Q: What does transition-state theory on optB88-vdW//r2SCAN+rVV10 give for the reaction [C5H9O2]* + Mo(CO)6 → [C5H9O2]Mo(CO)5* + CO at a full inhibitor layer of pivalic acid (bound by tBuCOOH → C5H9O2* + ½ H2; 3.9 per nm²) on pristine TiN(100) (10 Pa gas pressure, 1.78 nm² cell) (remark: not checked against measurements; from a constrained structure, not a true saddle; the reference layer relaxed to a lower form; with estimated vibrations)?
A: The log10 of the reaction probability per collision (250 °C) is -55.9.

Q: What does transition-state theory on r2SCAN+rVV10 give for the reaction O-H* + MoF6 → O-MoF5* + HF at a full inhibitor layer of acetic acid (bound by AcOH + OH* → C2H3O2* + H2O; 5.4 per nm²) on amorphous Al2O3 with 7.2 OH per nm² (1.11 nm² cell, gas at 10 Pa) (remark: not checked against measurements; from a constrained structure, not a true saddle; one patch of a glass that a learned potential made; the constraint may raise the top; the inhibitors move aside, over an unknown barrier; the reference layer relaxed to a lower form; the slab has a lower form; the true top may be higher; with estimated vibrations)?
A: The log10 of the reaction probability per collision (400 °C) is -21.8.

Q: What does transition-state theory on HSE06-D3(BJ)//r2SCAN+rVV10 give for the reaction O-H* + HfCl4 → O-HfCl3* + HCl at a full inhibitor layer of aniline (bound by aniline + OH* → C6H6N* + H2O; 4.2 per nm²), less one molecule per cell, on amorphous HfO2 with 6.7 OH/nm² (10 Pa gas pressure, 1.19 nm² cell) (remark: not checked against measurements; from a constrained structure, not a true saddle; one patch of a glass that a learned potential made; the top may be a constrained point on the way into the layer; with estimated vibrations)?
A: The log10 of the reaction probability per collision (250 °C) is -0.1.

Q: What does transition-state theory on rev-vdW-DF2//r2SCAN+rVV10 give for the reaction Ru(EtCp)* + H2 → RuH* + EtCpH on methylated amorphous SiO2 (a model of SiOCH), with 2.8 Si-CH3 and 1.4 OH per nm², carrying the product of O-H* + Ru(EtCp)(NC4H4) → O-Ru(EtCp)* + pyrrole (1.45 nm² cell, gas at 10 Pa) (remark: not checked against measurements; from a constrained structure, not a true saddle; one patch of a glass that a learned potential made; the reference surface relaxed to a lower form; the slab may have a lower form; with estimated vibrations)?
A: The log10 of the reaction probability per collision (250 °C) is -30.2.

Task: estimate the transition-state theory on optB88-vdW//r2SCAN+rVV10 result for the reaction Ru(EtCp)2 → C14H17Ru* + H* (by C-H scission; Ru(EtCp)2 = bis(ethylcyclopentadienyl)ruthenium) at a full inhibitor layer of butanethiol (bound by BuSH → C4H9S* + ½ H2; 5.9 per nm²), less one molecule per cell, on clean (100) surface of copper (10 Pa gas pressure, 1.01 nm² cell) (remark: not checked against measurements; a higher saddle may lie on the way; the reference layer relaxed to a lower form; with estimated vibrations).
Answer: log10 of the reaction probability per collision (250 °C) -17.7

Q: What does transition-state theory on rev-vdW-DF2//r2SCAN+rVV10 give for the reaction MoCl5 → MoCl4* + Cl* on W(110) surface covered by half a monolayer of oxygen on triply coordinated sites in a (2×1) pattern (10 Pa gas pressure, 1.13 nm² cell) (remark: this method missed its lab check on sticking probabilities; an upper limit; no saddle was found)?
A: The log10 of the reaction probability per collision (250 °C) is 0.0.

Task: estimate the transition-state theory on r2SCAN+rVV10 result for the reaction [C4H11O3Si]H* + MoCl5 → [C4H11O3Si]MoCl4* + HCl at a full inhibitor layer of butyltrihydroxysilane (bound by Si(nBu)(OH)3 → SiC4H11O3* + ½ H2; 5.2 per nm²) on clean (110) surface of molybdenum (10 Pa gas pressure, 1.54 nm² cell) (remark: not checked against measurements; an unconfirmed saddle; each molecule is taken to wait as the bound ion; the reference layer relaxed to a lower form; with estimated vibrations).
Answer: log10 of the reaction probability per collision (400 °C) -4.0

Q: What does transition-state theory on optB88-vdW//r2SCAN+rVV10 give for the reaction [C4H6O]H* + RuO4 → [C4H6O]ORuO2(OH)* at a full inhibitor layer of butanal (bound by butanal → C4H7O* + ½ H2; 3.8 per nm²) on clean (0001) surface of ruthenium (10 Pa gas pressure, 1.57 nm² cell) (remark: not checked against measurements; its electronic state is in doubt; with estimated vibrations)?
A: The log10 of the reaction probability per collision (250 °C) is -0.3.